Calculated properties

ωB97M-V//r2SCAN+rVV10 gives the reaction [C4H9S]* + HfCl4 → Cl* + [C4H9S]HfCl3 at a full inhibitor layer of butanethiol (bound by BuSH + OH* → C4H9S* + H2O; 3.3 per nm²), less one molecule per cell, on amorphous HfO2 with 6.7 OH per nm² (1.19 nm² cell) (remark: not checked against measurements; one patch of a glass that a learned potential made; the separated products may be too high) an energy of the separated products relative to the separated reactants of 0.64 eV.